Formula, Space group, Case, Theory, Calculated target G0W0 bandgap for the scissors-shifted spectrum [eV]
Ba2CdS3, Pnma, "gap: G0W0, wavelength: 589, thickness: 500", G0W0 from r2SCAN, 3.69